Simulation summary

crystal; symmetry; functional; average volume per atom [A^3/atom]
Sc4Al3N7; R3m; r2SCAN; 10.0